W<sub>3</sub>MoSe<sub>8</sub>, atomically thin sheet, in the MoW<sub>3</sub>S<sub>8</sub> lattice
functional: DFT-PBEsol
EA: 3.67 eV

HfS<sub>2</sub>, atomically thin sheet, +3% in-plane uniaxial strain perpendicular to the shortest lattice vector, other dimensions fixed
functional: DFT-HSE06
EA: 4.84 eV